ωB97M-V/SMD//B3LYP-D4 predicts that the second transition state in the aqueous cleavage of the Si-C bond of SiF3-CH2SiH3 (a cluster model of SiC or SiCO) by NH2O⁻ (3 further explicit waters, etchant at 1 mol/L, associative path; at this point: Si-O forms) has a Wiberg index of the scissile Si–C bond to the leaving group of 0.73, a charge of the central Si in Knizia's intrinsic atomic orbital scheme of 1.86 e, a leaving C atom charge (IAO) of -1.12 e and a Wiberg index of the developing Si···O bond of 0.15.
ωB97M-V/SMD//B3LYP-D4 predicts that the first transition state in the aqueous cleavage of the Si-C bond of Si(OH)2F-CH2SiH3 (a cluster model of SiC or SiCO) by F⁻ with NH4⁺ (3 further explicit waters, etchant at 1 mol/L, its parts already together, associative path; at this point: Si-F forms) has a Wiberg index of the scissile Si–C bond to the leaving group of 0.76, a charge of the central Si in Knizia's intrinsic atomic orbital scheme of 1.86 e, a leaving C atom charge (IAO) of -1.13 e and a Wiberg index of the developing Si···F bond of 0.20.
ωB97M-V/SMD//B3LYP-D4 gives the aqueous-phase TS2 for Si-C bond dissociation of the organosilicate low-k dielectric cluster Si(OH)3-CH3 by OH⁻ (no further explicit waters, etchant at 1 mol/L, associative path; at this point: Si-C breaks and H transfer) a Wiberg index of the scissile Si–C bond to the leaving group of 0.17, a charge of the central Si in Knizia's intrinsic atomic orbital scheme of 1.90 e and a leaving C atom charge (IAO) of -1.07 e.
ωB97M-V/SMD//B3LYP-D4 gives the second transition state in the aqueous cleavage of the Si-C bond of Si(OH)2F-CH3 (a cluster model of a low-k organosilicate) by F⁻ with NH4⁺ (3 further explicit waters, etchant at 1 mol/L, its parts already together, associative path; at this point: Si-C breaks and H transfer) a Wiberg index of the scissile Si–C bond to the leaving group of 0.24, a charge of the central Si in Knizia's intrinsic atomic orbital scheme of 1.97 e and a leaving C atom charge (IAO) of -0.97 e.